First-principles data

compound & space group & system & theory & remark & result \\
\hline
Zr2RuGa3 & P63/mmc & (10-10) surface, 9.0 Å film & GGA-PBEsol & - & electronic DOS in a window of about ±0.2 eV centered on the Fermi energy 0.871 states/eV per atom \\
Hf2RuPdBi2 & I-42d & (010) surface, 4.5 Å film & v2-sregTM & - & electron affinity χ 3.89 eV \\
W$_3$TaGeSi$_7$ & No. 99 & - & DFT-LDA & - & electronic DOS in a window of about ±0.4 eV centered on the Fermi energy 0.241 states/eV per atom \\
NiMn$_2$Cr & No. 225 & - & MEAM (force field) & - & G$_{VRH}$ 34.58 GPa; Hill-averaged Young's modulus 96.76 GPa; elastic stiffness coefficient c$_{11}$ 166.6 GPa; elastic stiffness coefficient c$_{12}$ 156.2 GPa; elastic stiffness coefficient c$_{44}$ 91.96 GPa; Poisson's ratio (Voigt–Reuss–Hill average) 0.399 \\
Sb$_6$S$_2$Te$_7$ & No. 12 & (110) slab, 8.2 Å film & HSE12 & - & electron affinity χ 4.23 eV \\
Hf5Ti2C7 & C2/m & N substituting for C (site 2 of 4), 1 in 21 & HSE & - & substitution energy E$_{sub}$ -2.31 eV \\
Hf2S & P63/mmc & I substituting for S, 1 in 8 & DFT-LDA & doubtful: it includes the strain energy of another functional's geometry & substitution energy E$_{sub}$ 3.52 eV \\
Cu$_3$Mg$_5$Au$_6$ & No. 38 & - & GGA-PBEsol & - & electronic DOS in a window of about ±0.4 eV centered on the Fermi energy 0.297 states/eV per atom; highest zone-center phonon frequency of the computed cell 344.6 1/cm \\
AlIn$_2$AsSb$_2$ & No. 156 & Si-on-Al substitution (Si$_{\mathrm{Al}}$) (next to 4 Sb), 25% Si & GGA-PBEsol & - & a-axis lattice constant 4.442 Å; unit-cell parameter c 21.43 Å; mean dopant–neighbour distance over the 4 closest atoms 2.628 Å; relative change in volume per atom -0.051 % \\
Ag$_3$CaSrBaO$_6$ & No. 8 & - & r²SCAN & - & volume per atom 15.1 A^3/atom \\
InAu$_2$Ti$_3$ & No. 123 & neutral interstitial In (In$_{\mathrm{i}}$), 24-atom cell & TASK & - & electronic DOS in a window of about ±0.4 eV centered on the Fermi energy 0.573 states/eV per atom; spin polarisation near the Fermi level 16.04 %; maximum site-projected spin moment 1.158 μB \\
IrYSi$_3$ & No. 107 & - & GGA-PBEsol & - & electronic DOS in a window of about ±0.4 eV centered on the Fermi energy 0.297 states/eV per atom \\
Cu$_2$GeSTe$_2$ & No. 44 & (100) slab, 8.3 Å film & GGA-PBEsol & - & calculated VBM–CBM gap 0.00 eV \\
Ag2SnTe3 & Cmc21 & (100) surface, 20.2 Å film & HSE & - & surface formation energy 0.12 J/m^2 \\
CoIrGe$_2$ & No. 225 & - & HSE & - & net spin moment 0.47 Bohr magnetons per atom \\
L21 AlFeCo$_2$ & - & Sn-on-Co substitution (Sn$_{\mathrm{Co}}$), 1 in 16 & MS-PBEl & - & electronic DOS in a window of about ±0.4 eV centered on the Fermi energy 0.300 states/eV per atom; spin polarisation near the Fermi level 25.01 %; total magnetic moment per cell 41.09 μB; maximum site-projected spin moment 2.888 μB \\
VWAsP & Pmn21 & - & r²SCAN & - & formation energy per atom -0.48 eV/atom \\
Co$_3$Ta & No. 139 & - & HSE12s & - & calculated VBM–CBM gap 0.00 eV \\
TaTi$_3$ & No. 44 & (100) slab, 5.6 Å film & HSE & doubtful: it includes the strain energy of another functional's geometry & surface formation energy 2.16 J/m^2 \\
Hg$_4$BeTe$_5$ & No. 8 & - & HSEsol & - & calculated lowest direct bandgap 0.439 eV \\
Au$_3$Sb$_2$ & No. 166 & - & HSE & - & calculated VBM–CBM gap 0.00 eV \\
Sn$_2$Mn$_3$ & No. 166 & - & r²SCAN & not the ground state; doubtful & K$_0$ 55 GPa \\
SnInSb & No. 216 & - & r2SCAN+D3(BJ) & doubtful & electronic DOS in a window of about ±0.4 eV centered on the Fermi energy 0.347 states/eV per atom \\
BaMg9Al3 & P-1 & neutral Al vacancy (next to 10 Mg), 26-atom cell, from the pure elements & GGA-PBEsol & doubtful & energy of formation 0.77 eV \\